Simulation summary

Al1 Fe1 O6 Sb2 (C2/m) by PW91 → density of states within about 0.2 eV of the Fermi level 0.297 states/eV per atom, spin polarisation near the Fermi level -62.46 %
Co6 Ta1 V1 (P-6m2), at 12 GPa by WC+SOC → density of states within about 0.2 eV of the Fermi level 0.857 states/eV per atom
Mo3 Nb1 Ta1 Ti1 (Cmm2), +0.75% shear strain between [001] and [010] by DFT (r2SCAN) → density of states within about 0.2 eV of the Fermi level 0.920 states/eV per atom, energy relative to the unstrained cell 0.239 meV/atom, shear stress 0.623 GPa
Cu1 Ge1 Li2 (F-43m) by DFT-PBE → density of states within about 0.2 eV of the Fermi level 0.266 states/eV per atom, mean Fermi velocity 9.185 10⁵ m/s, Drude plasma energy (mean over directions) 6.738 eV, resistivity times mean free path, ρλ (mean over directions) 10.24 10⁻¹⁶ Ω m²
C1 Mo1 N2 Nb2 (P-6m2) by DFT-PBEsol → density of states within about 0.2 eV of the Fermi level 0.311 states/eV per atom, Drude plasma energy (mean over directions) 2.964 eV, Drude plasma energy (in the basal plane) 3.513 eV, resistivity times mean free path, ρλ (mean over directions) 19.71 10⁻¹⁶ Ω m², resistivity times mean free path, ρλ (in the basal plane) 13.98 10⁻¹⁶ Ω m², resistivity times mean free path, ρλ (along c) 109.6 10⁻¹⁶ Ω m²
Pd4GeSi3 (Pm) by DFT-PBE → density of states within about 0.2 eV of the Fermi level 0.292 states/eV per atom
Co1 Ni1 Si4 (R-3m), -2% biaxial strain in the (0001) plane by LDA (VWN) → density of states within about 0.2 eV of the Fermi level 0.176 states/eV per atom
hcp Cu (P6₃/mmc) by DFT-PBE → density of states within about 0.2 eV of the Fermi level 0.319 states/eV per atom, mean Fermi velocity 9.648 10⁵ m/s
Ba1 Si2 (P-3m1), on the lattice of CaSi2 by DFT-PBEsol → density of states within about 0.2 eV of the Fermi level 0.351 states/eV per atom
PtNi2 (Immm) by DFT-PBE → density of states within about 0.2 eV of the Fermi level 1.514 states/eV per atom, mean Fermi velocity 2.675 10⁵ m/s, spin polarisation near the Fermi level -73.85 %, largest spin moment on one atom 0.759 μB, Drude plasma energy (mean over directions) 6.280 eV, resistivity times mean free path, ρλ (mean over directions) 5.257 10⁻¹⁶ Ω m²
BaTiGe (P4/nmm), +1.6% biaxial strain in the (001) plane, other dimensions held by revPBE → density of states within about 0.2 eV of the Fermi level 1.169 states/eV per atom
V2H (C2/m) by DFT (r2SCAN) → density of states within about 0.2 eV of the Fermi level 0.695 states/eV per atom, mean Fermi velocity 3.479 10⁵ m/s
AuBe5-type HfNi₅, +1.5% shear strain between [110] and [001] by DFT-PBE (remark: doubtful: the k-mesh, or the interpolation on it, may be too coarse) → density of states within about 0.2 eV of the Fermi level 1.091 states/eV per atom
Ge1 Pb2 Sn1 (P3m1) by DFT-PBE → density of states within about 0.2 eV of the Fermi level 0.599 states/eV per atom, mean Fermi velocity 5.929 10⁵ m/s
fluorite-type CuAl₂ by PW91 → density of states within about 0.2 eV of the Fermi level 0.284 states/eV per atom, mean Fermi velocity 11.34 10⁵ m/s
Ge1 Nb3 Pt3 Si2 Sn1 (Pm) by DFT-PBEsol → density of states within about 0.2 eV of the Fermi level 0.450 states/eV per atom